Computed values

Crystal	Space group	Case	Functional	Remark	Result
Ga2Al4N3P3	No. 8	-	DD-RSH-CAM	-	theoretical max. energy gap near E_F 1.170 eV; theoretical occupied-unoccupied gap 1.170 eV
InGaAlTe3	Cm	-	LDA	doubtful: it includes the strain energy of another functional's geometry	E_f -0.3 eV/atom
Ta3Nb5As3P5	Cm	neutral Nb vacancy (next to 4 As and 2 P), 32-atom cell	N12	-	mean density of states in a window of roughly ±0.4 eV centred on E_F 0.451 states/eV per atom
D03 Fe3Ga	-	osmium replacing iron (next to 8 Fe), 1/24 substitution	r2SCAN	-	energy of substitution 0.8 eV